Computed values

Formula  System  Method  Remark  ⁹¹Zr anisotropic hyperfine coupling constant b (A∥ = a + 2b) [MHz]
m-O2Zr  Y_Zr center, charge 0, spin 1/2, about C1 symmetry, nucleus: Zr with 7 O at 2.06 to 2.19 Å, 2.19 Å from the atom with the most spin  r2SCAN on HSE06 geometries  a lower, rearranged state exists; the isotropic part lacks core polarization; in a test radical the isotropic part was over 25% off the all-electron value  0.42